gas-phase DEA channel Ir(O2CH)3 + e⁻ → Ir(O2CH)2⁻ + O2CH; B2GP-PLYP-D3(BJ)//ωB97X-D3(BJ) (remark: not checked against measurements; a ground state's spin is unsure); thermodynamic threshold energy at 0 K 1.91 eV
bare TiN(100), C atom (in C2F3O2; bonded to 2 O and C) of reacted CF3COOH (split into C2F3O2 (on Ti) and H (on N)), coverage 0.86 per nm²; r²SCAN on r²SCAN+rVV10 geometries (remark: other products may be lower); Q_Bader of C (ground state) 1.76 e; Q_Bader of C (final state, incl. core-hole charge) 0.44 e; core-hole-induced increase in the adsorbate's Bader electron count (overestimates CT) 1.06
O-covered Ir(111) (0.25 ML, fcc sites, 2×2), C atom (bonded to 3 H and Si; C-Si 1.90 Å) of intact adsorbed SiMe4, surface coverage 0.98 nm⁻²; RPBE ΔSCF on r²SCAN+rVV10 geometries (remark: its lab check passed, but had no case like this); binding energy E_b of the carbon 1s level with respect to the Fermi energy after calibration to one experimental line 283.18 eV
wurtzite AlN co-doped with Zn (16.7% of cation sites) and Si (16.7% of cation sites), (0001) film, +3% biaxial strain, one Al32Zn8Si8N48 SQS, single-domain; r²SCAN (remark: the same calculation in r2SCAN+rVV10 missed its lab check); effective piezoelectric coefficient d33,f of a clamped film along the film normal 5.46 pm/V
gas-phase dissociative electron attachment e⁻ + BH2(OMe) → BH(OMe)⁻ + H; CCSD(T)//ωB97X-D3(BJ) (remark: not checked against measurements); thermodynamic threshold energy at 0 K 4.28 eV
aqueous [GeCl3(OH)], tetrahedral, singlet; ωB97M-V/SMD//B3LYP-D4 with no outer waters; E(HOMO) -11.720 eV; LUMO energy (may be a diffuse state) -0.159 eV; implicit solvation energy -21.8 kJ mol⁻¹; μ 2.33 D
alpha-quartz SiO2 in P3_221, trigonal, nearest-neighbor O_i–Ge_Si pair, charge +1, spin 1/2, about C1 symmetry, nucleus: O with 1 O at 1.31 Å and 1 Ge at 1.93 Å, part of the defect and with the most spin; DD-PBE0 on HSE06 geometries (remark: the sign means little, as η is near 1); ¹⁷O C_Q -13.6 MHz
formation of Rh(CH2CHCH2)2* and CH2CHCH2* from Rh(CH2CHCH2)3* on rhodium (111) precovered with NH at an areal density of 5.7 × 10¹⁴ cm⁻², supercell area of 1.57 nm²; harmonic transition-state theory on rev-vdW-DF2 (remark: this method missed its lab check on clean surfaces' barriers; no saddle, and the path may rise further; may be too fast, as any rise to the separated fragments isn't counted); log10 of the forward rate constant in s⁻¹ at 200 °C 4.9; log10 of the forward rate constant in s⁻¹ at 300 °C 6.3; log10 of the forward rate constant in s⁻¹ at 400 °C 7.3
O at an interstitial site near the interface between (001)-oriented bixbyite In2O3 and an amorphous Al2O3 overlayer, a-Al2O3 side, 1.9 Å from interface 2, nearest neighbors 2 Al and 1 In (q = +2), 4 Al (q = -2); TASK (remark: one site in one model; one charge is only metastable; the glass itself may hold the carrier; the defect moves or rebonds away from this site; its depth differs with its charge; a lower state of another sort isn't counted; the same calculation in HSE06 missed its lab check); ε(+2/+1) above E_V of bixbyite In2O3 -0.72 eV
electron-impact dissociative attachment of AsO2Cl gas forming AsO2 and Cl⁻; CCSD(T)//ωB97X-D3(BJ) (remark: not checked against measurements); thermodynamic threshold energy at 0 K -0.87 eV
H-elimination step cyclo[C(CHCH3)CHCHCHCH]* → cyclo[C(CHCH3)CCHCHCH]* + H* on a NiSi(111) slab with Ni/Si termination; harmonic transition-state theory on r²SCAN+rVV10//rev-vdW-DF2 (remark: the same calculation in rev-vdW-DF2 missed its lab check on barriers; the surface itself rearranges); log10 of the forward rate constant in s⁻¹ at 200 °C -2.5; log10 of the forward rate constant in s⁻¹ at 300 °C 0.0; log10 of the forward rate constant in s⁻¹ at 400 °C 1.8; log10(k_rev/s⁻¹) at 300 °C, per site at unit coverages -4.2; common logarithm of the reaction probability per molecule striking the surface from the gas at 300 °C 0.0
an adlayer of atomic Br on Al-terminated Al3Ta(110), 1.4 nm² cell; r²SCAN+rVV10//rev-vdW-DF2 (remark: not checked against measurements; the surface itself rearranges; at best metastable in rev-vdW-DF2; may be far too high, as forms that rebuild the surface were set aside); ΔE_f per adsorbate at 9.3 nm^-2 vs. Br2(g), mean -1.84 eV
gaseous HfEt3; ωB97M-V//PBE0-D3(BJ); ground-state spin multiplicity, M = 2S + 1 2
Ga2O3 with an amorphous structure, O atom (bonded to 3 Ga at 1.86 to 1.92 Å) (the higher in coupling of 2 such), quenched structure 3, no defects; LAK on r²SCAN geometries (remark: such values missed their lab check; a learned potential made the glass); ¹⁷O QCC (C_Q) 4.93 MHz
the aqueous cleavage of the Al-O bond of Al(OH)2(H2O)-OSi(OH)3 (a cluster model of a silicate of Al) by NH2OH (by its O), 3 further explicit waters, etchant at 1 mol/L, a path on which the metal first binds the new group; PBE0-D3(BJ)/SMD//B3LYP-D4 (remark: this method missed its lab check; the metal has fewer neighbors than in many solids, so may react far more easily than its film; the metal may hold too few waters; ωB97M-V's barriers on metals are below measured ones; forms with a further bridge, which can be much lower, were left out); Gibbs energy of activation at 25 °C taken as the largest increase from the reactants or any preceding minimum 57.8 kJ mol⁻¹; lg(k/s⁻¹) per bond from Eyring theory at 25 °C and c(etchant) = 1 mol/L 2.7
β-Si3N4(0001) with 6.0 NH2 and 6.0 NH per nm², surface N atom (bonded to 2 H and Si, and to Zr of the adsorbate; donating an H bond to N; level with the adsorbate-free surface's top heavy atom; one of 3 alike) beside the adsorbed product of the step N-H* + ZrCl4 → N-ZrCl3* + HCl, coverage 0.67 per nm²; r²SCAN on r²SCAN+rVV10 geometries (remark: the product may have lower forms); Q_Bader of N (ground state) -1.66 e; Q_Bader of N (final state, incl. core-hole charge) -1.47 e; spread of initial-state N 1s binding-energy shifts over like sites (maximum minus minimum) 0.28 eV